Computed values

Within HSE06, In adatom on free-standing monolayer 2H-MoS2 (remark: such sites, shapes and spins missed their lab check) is found to have a height of the In atom above the sheet's outer atomic plane (charge 0) of 2.26 Å and a Bader charge of the In atom (charge 0) of 0.74 e.

In adatom on free-standing monolayer 2H-WSe2 was studied in HSE06 (remark: such sites, shapes and spins missed their lab check), where its height of the In atom above the sheet's outer atomic plane (charge 0) equals 2.52 Å, its Bader charge of the In atom (charge 0) equals 0.45 e, its distance from the In atom to its nearest neighbour, Se (charge -1) equals 2.94 Å, its height of the In atom above the sheet's outer atomic plane (charge -1) equals 2.40 Å and its Bader charge of the In atom (charge -1) equals 0.47 e.